Sr$_{3}$Al$_{2}$SnSi (space group Imm2) / r²SCAN / states at the Fermi level 0.28 per eV per atom
Ca$_{2}$Rh$_{5}$GeSi$_{2}$ (space group P4/mbm) / r²SCAN / states at the Fermi level 0.23 per eV per atom
Sr2Ni3PtGe4 (space group P-4m2) / r²SCAN / states at the Fermi level 0.52 per eV per atom
HfIr$_{2}$ (space group I4$_{1}$/amd) / r²SCAN / states at the Fermi level 0.54 per eV per atom
Bi$_{6}$SnO$_{12}$ (space group R$\bar{3}$) / r²SCAN / states at the Fermi level 0.44 per eV per atom
Y$_{4}$Pt$_{3}$Cu (space group Pmm2) / r²SCAN / states at the Fermi level 0.64 per eV per atom
La$_{4}$RhSi (space group C2/c) / r²SCAN / states at the Fermi level 0.74 per eV per atom
V3GeC (space group Cmcm) / r²SCAN / states at the Fermi level 0.55 per eV per atom
Hf$_{6}$Zr$_{2}$Mn (space group P$\bar{6}$2m) / r²SCAN / states at the Fermi level 0.78 per eV per atom
K$_{2}$UZrS$_{4}$ (space group P2/m) / r²SCAN / states at the Fermi level 0.46 per eV per atom
Y$_{6}$Sn$_{5}$ (space group Ibam) / r²SCAN / states at the Fermi level 0.58 per eV per atom
La$_{5}$Cu$_{2}$Ag (space group I4/mcm) / r²SCAN / states at the Fermi level 1.08 per eV per atom
SrPd$_{6}$Pt$_{6}$ (space group Immm) / r²SCAN / states at the Fermi level 1.15 per eV per atom
Hf$_{2}$TiNi$_{2}$Pd$_{2}$As$_{4}$ (space group Pm) / r²SCAN / states at the Fermi level 0.092 per eV per atom
Y$_{4}$CuTeSe$_{2}$ (space group P2/m) / r2SCAN+rVV10 / states at the Fermi level 0.57 per eV per atom
SnGe2Te3 (space group Immm) / r2SCAN+rVV10 / states at the Fermi level 0.006 per eV per atom
ZrSi$_{2}$ (space group Cmcm) / r²SCAN / states at the Fermi level 0.21 per eV per atom
Na$_{2}$Au$_{2}$Zn (space group Immm) / r²SCAN / states at the Fermi level 0.29 per eV per atom
Mg$_{2}$Ru$_{5}$P$_{3}$ (space group Cmc2$_{1}$) / r²SCAN / states at the Fermi level 0.37 per eV per atom
Sc3Rh4 (space group R-3) / r²SCAN / states at the Fermi level 0.56 per eV per atom
V$_{4}$MoIr$_{5}$ (space group P4/mmm) / r²SCAN / states at the Fermi level 0.76 per eV per atom
BaCdBi$_{2}$ (space group I4/mmm) / r2SCAN+rVV10 / states at the Fermi level 0.16 per eV per atom
Hf2ZrTiN4 (space group P2/m) / r²SCAN / states at the Fermi level 0.35 per eV per atom
ZrPdZnIn (space group F$\bar{4}$3m) / r²SCAN / states at the Fermi level 0.34 per eV per atom